Simulation summary

an isolated pair of neutral Li and Y atoms, lowest electronic state found
functional: scalar-relativistic r2SCAN
ΔE from the lowest to the next-lowest electronic configuration found at R = 0.1 Å: 0.85 eV
ΔE from the lowest to the next-lowest electronic configuration found at R = 0.125 Å: 0.75 eV
ΔE from the lowest to the next-lowest electronic configuration found at R = 0.15 Å: 0.89 eV
ΔE from the lowest to the next-lowest electronic configuration found at R = 0.2 Å: 0.72 eV
ΔE from the lowest to the next-lowest electronic configuration found at R = 0.25 Å: 0.80 eV
ΔE from the lowest to the next-lowest electronic configuration found at R = 0.3 Å: 0.90 eV

Mo(C₆H₆)(CO)₃ on Mo(110)
functional: detailed balance with unit sticking on r2SCAN+rVV10//rev-vdW-DF2
remark: the same calculation in rev-vdW-DF2 missed its lab check on binding energies
log10 of the rate constant for desorption in s⁻¹ at 200 °C: -42.2
log10 of the rate constant for desorption in s⁻¹ at 300 °C: -31.3
log10 of the rate constant for desorption in s⁻¹ at 400 °C: -23.6

1T-hafnium(IV) sulfide, Wᵢ center, growth conditions chosen to minimise the dopant's formation energy, W chemical potential 0 eV referenced to the element
functional: r2SCAN+rVV10 with HSE06 band edges
remark: a lower state may be missing; not converged with the cell's size; the defect may not keep this charge in a larger cell; not checked against measurements
charge-state +6 formation energy (E_F at the VB maximum): -1.42 eV
charge-state +5 formation energy (E_F at the VB maximum): -1.80 eV

NH₂N(ads) → NHN(ads) + H(ads) on the Ru(101̄1) surface
functional: harmonic transition-state theory on optB88-vdW//rev-vdW-DF2
remark: the same calculation in rev-vdW-DF2 missed its lab check on barriers
log10(k_1/s⁻¹), forward step, T = 200 °C: 5.0
log10(k_1/s⁻¹), forward step, T = 300 °C: 6.2
log10(k_1/s⁻¹), forward step, T = 400 °C: 7.0
log10(k_rev/s⁻¹) at 300 °C, per site at unit coverages: 0.5

dried a-SiO₂ substrate with strained Si exposed at the surface and free OH at 1.4 groups/nm², reaction Si2H6 → SiH2(SiH3)* + H* (opening one of the surface's Si-O bonds), cell footprint 1.45 nm², gas pressure set to 10 Pa
functional: transition-state theory on ωB97M-V//r2SCAN+rVV10
remark: r2SCAN+rVV10 missed its lab check on sticking probabilities; a lower, reacted state exists; one patch of a glass that a learned potential made; the slab has a lower form
activation energy for reaction out of the adsorbed state from the Arrhenius equation at 250 °C: 0.44 eV
log10(k/s⁻¹) from the adsorbed state at 250 °C: 6.5
log10 of the backward rate constant (s⁻¹) at 250 °C: -3.1
log10 of the gross forward rate per site in s⁻¹ at 250 °C, not corrected for the reverse reaction: -0.2

gaseous Ge(vinyl)2⁻, doublet, anion of: divinylgermanium
functional: ωB97X-D3(BJ)
net Hirshfeld charge on the Ge atom: -0.22 e
Hirshfeld charge on each vinyl ligand: -0.39 e
Ge Hirshfeld spin population: 0.62
Hirshfeld spin population on each vinyl ligand: 0.19

amorphous HfO₂ film with TiN(001) top and bottom electrodes and 5.2 × 10¹⁴ cm⁻² of extra oxygen, Hf atom (bonded to 6 O at 2.03 to 2.38 Å and 1 Cl at 2.64 Å; bonded to the added Cl; 3.5 Å into the amorphous HfO2 from the electrode's outer plane) at interstitial Cl (2.3 Å into the amorphous HfO2 from the electrode's outer plane) in a stack
functional: LAK ΔSCF on r2SCAN geometries
remark: atoms' shifts narrowly missed their lab check; one small model of the interface; the stack has a lower, rebuilt form; includes a wider rearrangement of the stack; the frozen core made Hf's shifts 21% too large in test molecules
defect-induced shift in the Hf 4f binding energy of the same atom: -0.34 eV

(O₂)_i in amorphous In–Ga–Zn–O (In:Ga:Zn = 2:3:1), void-adjacent site where it sits as triplet O₂ in charge state 0, neither O bonded to a metal, E_F at the CBM, relative to O₂ gas
functional: HSE06
remark: a learned potential made the glass; not checked against measurements, and a related check on crystals missed; without dispersion; one site in one model
formation energy of the defect in the 0 charge state: 1.30 eV
formation energy of the defect in the -1 charge state: 0.70 eV
formation energy of the defect in the -2 charge state: 0.04 eV

Σ35 (513)[11-2] symmetric tilt grain boundary in rock-salt ZrN
functional: r2SCAN + Landauer transport
remark: this method missed its lab check on pure metals' clean boundaries; may not be converged
resistance-area product: 0.767 fΩ m²
1 − T̄ (T̄ = mean electron transmission probability): 46.4 %
area-normalized Landauer conductance: 0.6050 ×10¹⁵ S/m²

hydroxyl-covered wurtzite-type ZnO(0001) bearing 5.6 bridge-bonded OH groups per square nanometer, surface O atom (bonded to H and Zn, and to Ga of the adsorbate; donating an H bond to O; 0.5 Å above the adsorbate-free surface's top heavy atom) beside the adsorbed product of the step O-H* + GaEt3 → O-GaEt2* + C2H6, 0.92 nm⁻² coverage
functional: r2SCAN ΔSCF on r2SCAN+rVV10 geometries
remark: its lab check passed, but had no case like this; the slab has an unscreened polarization field; the slab's own field lowers the top's lines by roughly 0.2 eV against the substrate's; the product may have lower forms
BE(O 1s) relative to E_vac of the surface prior to adsorption (single-line experimental calibration): 534.41 eV
XPS chemical shift of O 1s from the substrate component: 1.13 eV
O 1s XPS shift due to initial-state effects, measured from the substrate's own peak: 0.07 eV

gas-phase reaction [B(SiH3)3]2 → 2 B(SiH3)3
functional: a collision-limit estimate on ωB97M-V//PBE0-D3(BJ)
remark: not checked against measurements
log10 of the upper limit to the high-pressure-limit rate constant (s⁻¹) at 200 °C: -3.0
log10 of the upper limit to the high-pressure-limit rate constant (s⁻¹) at 300 °C: 1.3
log10 of the upper limit to the high-pressure-limit rate constant (s⁻¹) at 400 °C: 4.2

AuCd-type MoIr, (101) surface orientation, in-plane transport direction orthogonal to [010], no grain boundaries, purely diffuse surface scattering
functional: r2SCAN + a Boltzmann size-effect model
remark: not checked against measurements; its bulk resistivity comes from a calculation that missed its lab check; the phonons aren't converged
ρ(295 K) of a square wire, w = h = 5 nm: 26.2 μΩ·cm
ρ(295 K) of a square wire, w = h = 10 nm: 18.6 μΩ·cm
ρ(295 K) of a square wire, w = h = 20 nm: 14.8 μΩ·cm

cubic tantalum(IV) carbide (No. 225), Cu dissolved, Δμ_i ≤ 0 and vacancy E_f ≥ 0 as the only bounds on the rich limits, no limits from other compounds
functional: RPBE on r2SCAN geometries
remark: not checked against measurements
activation energy for interstitial diffusion at equilibrium under Ta-rich conditions, referenced to the most stable site: 5.87 eV
activation energy for interstitial diffusion at equilibrium under C-rich conditions, referenced to the most stable site: 6.10 eV

isolated Cu adatom on Cu(111) with 0.25 ML of Si substituted into the surface layer
functional: transition-state theory on PBEsol with r2SCAN+rVV10's prefactor
remark: not checked against measurements; the added element's arrangement is assumed
hopping rate per path in the easiest direction at 25 °C: 3.6e+08 s⁻¹
hopping rate per path in the easiest direction at 100 °C: 2.1e+09 s⁻¹
hopping rate per path in the easiest direction at 250 °C: 1.6e+10 s⁻¹
hopping rate per path in the easiest direction at 400 °C: 5e+10 s⁻¹

monoclinic BaPd₂Bi₂ (No. 11), at the r2SCAN equilibrium geometry, lattice constants ordered b < a < c
functional: r2SCAN with spin–orbit coupling + Boltzmann transport with a constant mean free path
remark: not checked against measurements; without dispersion, so weakly bound layers or chains may lie too far apart
transverse orbital magnetoresistance ratio averaged over three axes for field times mean free path of 100 T nm: 2.3 %
transverse orbital magnetoresistance ratio averaged over three axes for field times mean free path of 1000 T nm: 51 %
longitudinal orbital MR ratio [ρ(B) − ρ(0)]/ρ(0) at Bℓ = 100 T nm, three-axis mean: 1.0 %
longitudinal orbital MR ratio [ρ(B) − ρ(0)]/ρ(0) at Bℓ = 1000 T nm, three-axis mean: 15 %

amorphous InGaZnO4 of low density (5.53 g/cm³), O atom (bonded to 1 In, 2 Ga and 1 Zn at 1.90 to 2.17 Å) (the lower in coupling of 2 such), defect-free, quenched sample 5
functional: r²SCAN
remark: such values missed their lab check; a learned potential made the glass
C_Q(¹⁷O): -2.28 MHz
EFG asymmetry parameter η: 0.44